DFT results

crystal & symmetry & case & method & remark & result \\
\hline
CaPdCuGa & R3m & (11-20) surface, 17.1 Å film & r2SCAN & - & average DOS within approximately ±0.2 eV of the Fermi level 0.461 states/eV per atom \\
scandium gallium telluride (Sc$_{2}$GaTe) & Cmcm, orthorhombic & - & r2SCAN & - & average DOS within approximately ±0.2 eV of the Fermi level 0.658 states/eV per atom \\
Sr-Ag-In compound SrAg$_{5}$In & - & (100) surface slab, about 7 Å thick & HSE06 & - & average DOS within approximately ±0.2 eV of the Fermi level 0.292 states/eV per atom \\
barium iridium phosphide (BaIrP) & Cmce, orthorhombic & (1 1 0) surface, 9.1 Å film & HSE06 & doubtful & average DOS within approximately ±0.2 eV of the Fermi level 0.281 states/eV per atom \\
manganese rhodium boride (Mn$_{2}$Rh$_{6}$B) & Fm$\bar{3}$m, cubic & - & HSE06 & - & average DOS within approximately ±0.2 eV of the Fermi level 0.554 states/eV per atom; spin polarisation near the Fermi level -16.81 %; maximum spin magnetic moment on a single atom 4.397 μB \\
Au$_{2}$GeBi$_{2}$ (0 1 0) & P$\bar{1}$, triclinic & 18.0 Å film & vdW-DF3-opt1 & - & average DOS within approximately ±0.2 eV of the Fermi level 0.425 states/eV per atom \\
Cr-Ir-Co compound CrIrCo$_{2}$ & Cmcm, orthorhombic & (0 0 1) surface, 4.0 Å film & PBEsol & doubtful & average DOS within approximately ±0.2 eV of the Fermi level 1.221 states/eV per atom; spin polarisation near the Fermi level -36.68 %; maximum spin magnetic moment on a single atom 1.630 μB \\
SrRuZnP & P4/nmm & - & vdW-DF-C09 & - & average DOS within approximately ±0.2 eV of the Fermi level 0.437 states/eV per atom \\
platinum selenide (PtSe$_{4}$) & P2$_{1}$/c, monoclinic & nanosheet, 1 layer & rVV10 & - & average DOS within approximately ±0.2 eV of the Fermi level 0.450 states/eV per atom \\
PbNbF6 & Fm-3m & (110) surface, 9.4 Å film & r²SCAN+SOC & doubtful: this method may have relaxed the cell to another structure than the given one & average DOS within approximately ±0.2 eV of the Fermi level 0.554 states/eV per atom \\
1T-tantalum ditelluride & P$\bar{3}$m1, trigonal & nanosheet, 1 layer & LDA & - & average DOS within approximately ±0.2 eV of the Fermi level 0.716 states/eV per atom \\
Ru-Ir compound RuIr$_{5}$ & P4/mmm, tetragonal & (1 1 0) surface, 3.8 Å film & mBEEF & - & average DOS within approximately ±0.2 eV of the Fermi level 1.866 states/eV per atom \\
Mg3Sc3Pd2Au & - & (10-10) film, about 12 Å thick (on the ordered crystal's own axes), with Ca for the outermost Mg & vdW-DF-cx & - & average DOS within approximately ±0.2 eV of the Fermi level 0.898 states/eV per atom \\
Cu-Al compound Cu$_{2}$Al & - & (001) surface slab, about 11 Å thick, with Sn for the outermost Al & WC & - & average DOS within approximately ±0.2 eV of the Fermi level 0.323 states/eV per atom \\
Pt-Pd compound PtPd$_{8}$ & I4/mmm, tetragonal & - & PBEsol & - & average DOS within approximately ±0.2 eV of the Fermi level 2.103 states/eV per atom \\
Pt-Au compound PtAu$_{3}$ & P4/mmm, tetragonal & (1 1 0) surface, 8.1 Å film & WC & - & average DOS within approximately ±0.2 eV of the Fermi level 0.451 states/eV per atom \\
lithium copper silicide (LiCu$_{2}$Si) & Fm$\bar{3}$m, cubic & (1 1 0) surface, 8.0 Å film & WC & - & average DOS within approximately ±0.2 eV of the Fermi level 0.319 states/eV per atom \\
yttrium palladium germanide (Y$_{2}$PdGe$_{2}$) & P4/mbm, tetragonal & - & optB88-vdW & - & average DOS within approximately ±0.2 eV of the Fermi level 0.634 states/eV per atom \\
BaAgZn2 & R-3m & (11-20) surface, 6.7 Å film & HSE06 & - & average DOS within approximately ±0.2 eV of the Fermi level 0.507 states/eV per atom \\
Ru-Rh compound RuRh$_{2}$ & I4/mmm, tetragonal & (0 0 1) surface, 11.3 Å film & MS-PBEl & - & average DOS within approximately ±0.2 eV of the Fermi level 1.089 states/eV per atom \\
Mg-Y-Ag compound MgY$_{2}$Ag & P4/mmm, tetragonal & (1 1 0) surface, 7.8 Å film & r2SCAN & - & average DOS within approximately ±0.2 eV of the Fermi level 1.184 states/eV per atom \\
Au-Ag compound Au$_{2}$Ag$_{7}$ & P$\bar{6}$2m, hexagonal & (10$\bar{1}$0) surface, 6.9 Å film & HSE12s & doubtful & average DOS within approximately ±0.2 eV of the Fermi level 0.277 states/eV per atom \\
Ir-Rh compound Ir$_{2}$Rh & I4$_{1}$/amd, tetragonal & (0 0 1) surface, 17.2 Å film & r2SCAN & - & average DOS within approximately ±0.2 eV of the Fermi level 1.042 states/eV per atom \\
yttrium germanide (YGe$_{3}$) & Cmcm, orthorhombic & (1 1 0) surface, 11.8 Å film & HSE06 & - & average DOS within approximately ±0.2 eV of the Fermi level 0.336 states/eV per atom \\
iron diantimonide (FeSb$_{2}$) & Pnnm, orthorhombic & (0 1 0) surface, 9.6 Å film & PBEsol & - & average DOS within approximately ±0.2 eV of the Fermi level 0.723 states/eV per atom; spin polarisation near the Fermi level -5.95 %; maximum spin magnetic moment on a single atom 1.836 μB \\
W-Ag compound W$_{5}$Ag$_{3}$ & Immm, orthorhombic & (1 0 0) surface, 5.0 Å film & PBEsol & doubtful: the cell's symmetry or starting geometry may have kept it from a lower structure & average DOS within approximately ±0.2 eV of the Fermi level 1.053 states/eV per atom \\
titanium chromium aluminum carbide (TiCrAlC) & P$\bar{6}$m2, hexagonal & (11$\bar{2}$0) surface, 5.8 Å film & PBEsol & - & average DOS within approximately ±0.2 eV of the Fermi level 0.697 states/eV per atom \\
Ti8Ir2Ga & C2/m & (110) surface, 8.2 Å film & r²SCAN-L & - & average DOS within approximately ±0.2 eV of the Fermi level 1.114 states/eV per atom \\
Ta-W-Mo compound Ta$_{2}$W$_{4}$Mo & Cm, monoclinic & (0 1 0) surface, 11.2 Å film & PBEsol & - & average DOS within approximately ±0.2 eV of the Fermi level 0.668 states/eV per atom \\
Ni3Sn-type Pt$_{3}$U (0001) & - & 7.4 Å film & LDA & - & average DOS within approximately ±0.2 eV of the Fermi level 1.888 states/eV per atom; spin polarisation near the Fermi level 84.13 %; maximum spin magnetic moment on a single atom 1.542 μB \\
Pu2Pd2In & P4/mbm & - & SOGGA & not the ground state & average DOS within approximately ±0.2 eV of the Fermi level 3.435 states/eV per atom; spin polarisation near the Fermi level 82.03 %; maximum spin magnetic moment on a single atom 5.134 μB \\
MgRhCuSn & F-43m & - & r2SCAN & - & average DOS within approximately ±0.2 eV of the Fermi level 0.386 states/eV per atom; Fermi-surface average of v$_{F}$ 8.405 10⁵ m/s \\